Q: What does DFT (PBEsol) give for Be2Cd3SSe4 in I-4m2 (+3% biaxial strain in the (001) plane)?
A: The hole mass (harmonic mean over directions) is 0.281 m_e, the energy relative to the unstrained cell is 7.846 meV/atom and the mean in-plane stress, positive in tension is 1.895 GPa.